Computed values

Bi2Sb4SeTe8 (No. 12), isolated sheet, 2 layers; rVV10; CBM effective mass: 0.08 m_e
YHI2 (No. 160); HSE06+D3(BJ) (remark: doubtful); CBM effective mass: 0.72 m_e
indium monoselenide (InSe), isolated sheet; rSCAN; CBM effective mass: 0.19 m_e
Hf2TiSnS8 (C2/m), sheet, 2 layers; optB88-vdW; CBM effective mass: 0.37 m_e
VH4O2ICl (No. 8); MS-B86bl (remark: not the ground state; doubtful: it relaxed to a cell whose proportions differ from the given one's by over 8%); CBM effective mass: 1.61 m_e
ferroelectric CDA; TPSS; CBM effective mass: 0.55 m_e
KC2N5H4O6 (P1); r²SCAN+D3(BJ) (remark: doubtful); CBM effective mass: 3.92 m_e
Rh2BiPS2 (No. 4); r2SCAN (remark: doubtful: two programs disagree under PBEsol); CBM effective mass: 0.39 m_e
Hf3Zr2SSe9 (Cm); rVV10 (remark: doubtful); CBM effective mass: 0.51 m_e
MgHg2SSe2 (No. 36); r²SCAN+SOC; CBM effective mass: 0.10 m_e
Fr3HF2 (No. 164); PBEsol; CBM effective mass: 0.36 m_e
NaLi5O6 (sodium lithium oxide) (No. 155); PBEsol; CBM effective mass: 0.72 m_e